DFT results

A Si atom (bonded to 5 O at 1.65 to 1.83 Å; 1.8 Å from the defect's centre; 4.7 Å into the amorphous SiO2 from the interface) at an O dangling bond (backed by one Si) (charge -1; 5.8 Å into the amorphous SiO2 from the interface) in a stack of SiO2/Si(110) was studied in HSE06 ΔSCF (remark: atoms' shifts narrowly missed their lab check; one small model of the interface; atoms move off their sites; the frozen core made Si's shifts 12% too large in test molecules), where its core-level Si 2p binding-energy shift (relative to the same atom without the defect) equals -1.08 eV.